Calculated properties

According to HSE06, NaSc₇C₆ (space group P1) (middle pair) has a calculated widest band gap in the vicinity of the Fermi level of 0.842 eV and a calculated gap between the highest occupied and lowest unoccupied levels of 0.000 eV. According to PBEsol, Ga_Hg (site 3 of 3) in CdHg₃ZnS₅ (space group Cm) (1-in-9 replacement) (remark: doubtful) has an energy of substitution of -0.75 eV. According to PBEsol, Pd₅AuIn₆ (space group P2/m) has a lowest zone-centre optic mode frequency (negative when imaginary) of 23.67 cm⁻¹. According to PET-OMAD-S (machine-learned potential), AgCuZnGeTe₄ (space group I-4) has an E_f of -0.11 eV per atom. According to mBEEF, La substituting for W in wolframite-type MgWO4 (space group P2/c) (1 in 8) (remark: doubtful: it includes the strain energy of another functional's geometry) has an energy of substitution of 4.13 eV. According to HSE06, a (11-20)-oriented Ga₄N₃P surface (space group R3m) (5.0 Å thick film) has a calculated smallest direct gap of 1.980 eV. According to r²SCAN, a (010)-oriented RbBr₂Cl surface (space group Cm) (7.7 Å thick film) has an electron affinity χ of 3.87 eV. According to r²SCAN, Ta3W4Mo2 (space group P-3m1) has a density of states within about 0.2 eV of the Fermi energy of 0.419 states/eV per atom.